First-principles data

Formula, Symmetry, Theory, Result
Ca3Ag3Au2, P-62m, r2SCAN, ⟨V_Bader⟩(Ca) 14.1 Å^3; ⟨V_Bader⟩(Ag) 27.7 Å^3; ⟨V_Bader⟩(Au) 30.8 Å^3
La5ZnSe4, I4/m, r2SCAN+rVV10, ⟨V_Bader⟩(La) 24.1 Å^3; ⟨V_Bader⟩(Zn) 33.6 Å^3; ⟨V_Bader⟩(Se) 32.8 Å^3
ErRhIn, P-62m, r2SCAN, ⟨V_Bader⟩(Er) 16.1 Å^3; ⟨V_Bader⟩(Rh) 24.4 Å^3; ⟨V_Bader⟩(In) 21.3 Å^3
Au4InSb2, P-1, r2SCAN, ⟨V_Bader⟩(Au) 23.2 Å^3; ⟨V_Bader⟩(In) 20.0 Å^3; ⟨V_Bader⟩(Sb) 23.7 Å^3
Sc3Au2Al3, P-62m, r2SCAN, ⟨V_Bader⟩(Sc) 11.3 Å^3; ⟨V_Bader⟩(Au) 28.8 Å^3; ⟨V_Bader⟩(Al) 20.9 Å^3
MoGa12Al6, R-3, r2SCAN, ⟨V_Bader⟩(Mo) 22.0 Å^3; ⟨V_Bader⟩(Ga) 20.1 Å^3; ⟨V_Bader⟩(Al) 12.0 Å^3
LaMg2Ni, Cmcm, r2SCAN, ⟨V_Bader⟩(La) 27.1 Å^3; ⟨V_Bader⟩(Mg) 12.1 Å^3; ⟨V_Bader⟩(Ni) 37.1 Å^3
Sr3Fe3NbSi2O14, P321, r2SCAN+U, ⟨V_Bader⟩(Sr) 17.3 Å^3; ⟨V_Bader⟩(Fe) 8.7 Å^3; ⟨V_Bader⟩(Nb) 8.8 Å^3; ⟨V_Bader⟩(Si) 2.9 Å^3; ⟨V_Bader⟩(O) 15.4 Å^3
Fe7Al4Ge6, Im-3m, r2SCAN, ⟨V_Bader⟩(Fe) 12.7 Å^3; ⟨V_Bader⟩(Al) 8.9 Å^3; ⟨V_Bader⟩(Ge) 17.3 Å^3
Ca3Al2N4, Pnna, r2SCAN, ⟨V_Bader⟩(Ca) 12.7 Å^3; ⟨V_Bader⟩(Al) 3.9 Å^3; ⟨V_Bader⟩(N) 19.4 Å^3
La2Ir4GaSi3, P-4m2, r2SCAN, ⟨V_Bader⟩(La) 19.4 Å^3; ⟨V_Bader⟩(Ir) 22.8 Å^3; ⟨V_Bader⟩(Ga) 12.7 Å^3; ⟨V_Bader⟩(Si) 11.9 Å^3
KLiZnH4, P63, r2SCAN, ⟨V_Bader⟩(K) 22.0 Å^3; ⟨V_Bader⟩(Li) 3.9 Å^3; ⟨V_Bader⟩(Zn) 17.9 Å^3; ⟨V_Bader⟩(H) 13.3 Å^3
La3Ga5O12, Ia-3d, r2SCAN, ⟨V_Bader⟩(La) 17.3 Å^3; ⟨V_Bader⟩(Ga) 8.3 Å^3; ⟨V_Bader⟩(O) 13.3 Å^3
Ca2Y2Rh3, R-3m, r2SCAN, ⟨V_Bader⟩(Ca) 15.9 Å^3; ⟨V_Bader⟩(Y) 15.9 Å^3; ⟨V_Bader⟩(Rh) 32.3 Å^3
Y3Ni8Ga, R3m, r2SCAN, ⟨V_Bader⟩(Y) 14.0 Å^3; ⟨V_Bader⟩(Ni) 14.2 Å^3; ⟨V_Bader⟩(Ga) 16.1 Å^3
BiIr2O6, P-31m, r2SCAN, ⟨V_Bader⟩(Bi) 17.7 Å^3; ⟨V_Bader⟩(Ir) 12.0 Å^3; ⟨V_Bader⟩(O) 12.3 Å^3